First-principles data

* Fe5Co2Al7 (P2/m): r2SCAN meta-GGA calculated band gap 0.0 eV
* Ca4Fe5VO14 (Pma2): HSE06 hybrid DFT calculated band gap 3.1 eV
* Cu5AuSnGe (Pmm2): r2SCAN meta-GGA calculated band gap 0.0 eV
* MnGaF3 (R3m): HSE06 hybrid DFT calculated band gap 4.5 eV
* Y3O4 (Fd-3m): r2SCAN meta-GGA calculated band gap 0.0 eV
* Mg3B6C8 (P21/c): HSE06 hybrid DFT calculated band gap 1.4 eV
* ordered Ga0.5Al0.5I2 (P21/c): HSE06 hybrid DFT calculated band gap 3.8 eV
* Y2NiSiO6 (P21/c): r²SCAN+U calculated band gap 3.5 eV
* BiAl3O6 (R-3): HSE06 hybrid DFT calculated band gap 4.2 eV
* Mo3B (P-4m2): r2SCAN meta-GGA calculated band gap 0.0 eV
* Cs2V2As2S (Cmmm): r²SCAN+rVV10 calculated band gap 0.0 eV
* CsVF3 (P63/mmc): r²SCAN+U calculated band gap 3.7 eV
* Ba3Cr2MnRu3H18 (Cc): HSE06 hybrid DFT calculated band gap 2.4 eV
* Ag2MnV3S8 (R3m): r²SCAN+rVV10 calculated band gap 0.0 eV
* boron oxide (P1): HSE06 hybrid DFT calculated band gap 8.3 eV; vs experiment: B2O3 (amorphous): optical gap = 7.2 eV
* RbSrSb (P4/nmm): HSE06 hybrid DFT calculated band gap 1.9 eV
* ScOsO4 (P21/c): HSE06 hybrid DFT calculated band gap 2.1 eV
* HgReO3 (P4mm): r²SCAN+rVV10 calculated band gap 0.0 eV
* CaPtGa2O5 (Pmmm): r2SCAN meta-GGA calculated band gap 0.0 eV
* zinc-blende boron phosphide (F-43m): HSE06 hybrid DFT calculated band gap 2.0 eV; vs experiment: band gap = 2.0 eV (adamantine, 300 K)
* NiZrWN4 (P4122): r2SCAN meta-GGA calculated band gap 1.3 eV
* AlSi5B23 (Cm): HSE06 hybrid DFT calculated band gap 1.7 eV
* CuTi2SbO6 (Cmmm): r²SCAN+rVV10 calculated band gap 0.0 eV
* Sr2YMnO5 (P21/m): r²SCAN+U calculated band gap 0.8 eV